H/Si(001)-(2×1) (fully covered apart from the reacting sites), band of the antisymmetric deformation of SiH3 bonded to Ge (mixed with the antisymmetric deformation of SiH3 bonded to Si; 2 modes per cell) at the reacting site after the step Si2H6(g) → SiH3* + SiH3* (at neighbouring atoms of two dimers in one row (bare Si and bare Ge)), cell covering 2.4 square nanometres
functional: DFT-PBEsol
remark: the product may have lower forms
harmonic freq. (intensity-weighted avg.): 879 1/cm

low-cristobalite SiO2(101) (single-silanol coverage: 4.9 nm⁻²), band of the Hf-N stretch of N bonded to two C and Hf (mixed with the rock of CH3 bonded to N; one mode per cell) at the reacting site after the step O-H* + HfCp(NMe2)3 → O-Hf(C5H5)(NMe2)2* + HNMe2, cell covering 1.6 square nanometres
functional: r2SCAN+rVV10
remark: such values missed their lab check in r2SCAN+rVV10; the product may have lower forms
harmonic vibrational wavenumber ν̃: 546 1/cm
harmonic frequency of the deuterated isotopologue (D replacing H): 484 1/cm